First-principles data

Q: What does DFT-r2SCAN give for Mn₂NaGe₂ (space group No. 139)?
A: The volume is 18.8 Å3/atom.

Task: estimate the DFT-HSE06 result for SnIn₂Te (space group No. 122) (remark: without spin-orbit coupling).
Answer: theoretical bandgap energy 0.23 eV

Task: estimate the DFT-r2SCAN result for Ti₅GeSi₂ (112) (space group No. 140).
Answer: work function Φ 3.44 eV

Q: What does r2SCAN+U give for Sr2TaVO6 (space group I4/m)?
A: The modulus of rigidity (G) is 97 GPa and the elastic modulus is 246 GPa.